We ran vdW-DF on delafossite LaCuO2 [R-3m, No. 166] ((11-20) biaxial strain, ε = -1.5%) and found that its strain energy per atom is 4.676 meV per atom and its mean in-plane stress (negative in compression) is -2.628 GPa. We ran optB86b-vdW on Ca2ScPt7P3 [I-4m2, No. 119] and found that its DOS within ~0.4 eV of E_F is 0.310 states/eV per atom. We ran BEEF-vdW on AgCo4Ni3 [P3m1, No. 156] ((0001) biaxial strain, ε = -2.25%) and found that its average volume per atom is 12 Å3/atom. When C34H20F4O2 [P-1, No. 2] (at 3 GPa) is calculated with PBEsol+D3(BJ) (remark: doubtful), the m_h* (harmonic average over directions) is 1.326 m₀. We ran HSE06+D3(BJ) on C12H8N2Te4 [P-1, No. 2] (at 0.5 GPa) (remark: doubtful: the cell isn't fully relaxed) and found that its average volume per atom is 12 Å3/atom. We ran PBEsol+DMFT on Fe5PbAl4 [P4/mmm, No. 123] and found that its max. long-lived d moment (PM state) is 1.502 μ_B, its largest instantaneous d-shell magnetic moment is 2.134 μ_B and its quasiparticle mass enhancement factor m*/m_b is 2.459. When PtNi7 [Cmmm, No. 65] is calculated with r2SCAN, the net magnetic moment μ is 0.7 Bohr magnetons per atom. We ran PET-OMat-S (machine-learned potential) on AuZn5 [P21/m, No. 11] and found that its lowest optical phonon frequency at Γ (imaginary shown as negative) is 31.72 cm-1.